Simulation summary

RbGd2CuS4 (Cmcm), (100) surface, ending in RbGd2CuS4 over RbGd2CuS4, from the bulk band edges; DFT-r2SCAN; electron affinity: 3.1 eV
Mg2OSe (Pmmn), interstitial Se; DD-RSH-CAM (remark: further charges may be stable); transition level above valence band (+2/0): 0.57 eV; transition level below conduction band (+2/0): 3.71 eV; transition level above valence band (0/-2): 3.05 eV; transition level below conduction band (0/-2): 1.22 eV
M'-YTaO4 (P2/c, no. 13), Mg at the Y position (Mg_Y); r2SCAN with HSE06 band edges; emission width at 300 K (electron capture at charge 0): 0.74 eV
CrAsTe4 (P2/m, no. 10); r2SCAN+rVV10; sizes of spin moments (with spin-orbit coupling, Cr): 2.98 μB; sizes of spin moments (with spin-orbit coupling, Te): 0.13 μB
zinc-blende BAs, O interstitial migration, q=0; CCSD(T) embedded in RPA+ (remark: In earlier runs, with structures that HSE06 relaxed itself, its barrier was 2.33 eV, so r2SCAN's may not suit this or the later methods; The region's orbitals weren't clearly set apart from the rest in both structures, so the two regions may not be alike; The program warned of embedding_orbital_count_uncertain; this method missed its lab check); migration barrier (in all three dimensions): 2.35 eV
clinopyroxene CaMgGe2O6 (001) surface, terminated by 2 O over O; DFT-r2SCAN; calculated gap at face: 2.75 eV
BaY2O4 (Fd-3m, no. 227); DFT-r2SCAN; energy above hull: 31 meV/atom; cohesive energy: 6.65 eV/atom; density: 5.10 g/cm³
La2MgMoO6 (1-11) surface (P-1, no. 2), terminated by 2 O over O, from the bulk band edges; DFT-HSE06; electron affinity: 2.9 eV